compound	space group	system	functional	remark	surface energy [J/m2]	measured
AgNO<sub>3</sub> (001) surface	#18	t<sub>film</sub> = 10.2 Å	r²SCAN+SOC	-	0.28	-
CaO<sub>2</sub> (100) surface	#33	t<sub>film</sub> = 7.0 Å	PBEsol+D3(BJ)	doubtful: it includes the strain energy of another functional's geometry	1.53	-
Cu<sub>3</sub>AuPd<sub>2</sub> (110) surface	#123	t<sub>film</sub> = 8.6 Å	HSE	doubtful: it includes the strain energy of another functional's geometry	1.26	-
BiCu<sub>2</sub>Sc<sub>2</sub> (101) surface	#127	t<sub>film</sub> = 8.4 Å	r²SCAN	-	1.26	-
Al<sub>5</sub>Rh<sub>4</sub>Nb (110) surface	#123	t<sub>film</sub> = 8.3 Å	HSE	doubtful: it includes the strain energy of another functional's geometry	2.08	-
Ni<sub>5</sub>Mo (100) surface	#65	t<sub>film</sub> = 7.1 Å	SCAN+rVV10	doubtful: it includes the strain energy of another functional's geometry	2.94	-
body-centered cubic V (111) surface	-	t<sub>film</sub> = 16.2 Å	HSE12	doubtful: it includes the strain energy of another functional's geometry	2.83	V (bcc, Im-3m): mean surface energy = 2.5 J/m²
Au2Cu2Sn	P4/mbm	(100) surface, 3.5 Å film	PET-OMat-S (machine-learned potential)	-	0.91	-
Ni<sub>3</sub>Co<sub>8</sub>Fe (10-10) surface	#162	t<sub>film</sub> = 3.7 Å	HSE	doubtful: it includes the strain energy of another functional's geometry	1.85	-
Ge2HfTiO6	R3m	(11-20) surface, 11.2 Å film	HSE	-	0.53	-
Y8Zn2In	C2/m	(010) surface, 7.7 Å film	optPBE-vdW	doubtful: it includes the strain energy of another functional's geometry	1.01	-
ZnBaSe<sub>2</sub> (101) surface	#84	t<sub>film</sub> = 8.5 Å	GGA-PBEsol	-	0.32	-
HgZn2S2Se	R3m	(11-20) surface, 5.9 Å film	r²SCAN	-	0.30	-
Mn<sub>4</sub>MoV<sub>5</sub> (101) surface	#123	t<sub>film</sub> = 11.3 Å	r²SCAN	-	3.55	-
CuAg<sub>2</sub>SbSe<sub>4</sub> (100) surface	#121	t<sub>film</sub> = 11.5 Å	MACE-MPA-0 (machine-learned potential)	-	0.37	-
BeK<sub>2</sub>O<sub>2</sub> (010) surface	#14	t<sub>film</sub> = 5.7 Å	MACE-MPA-0 (machine-learned potential)	-	0.34	-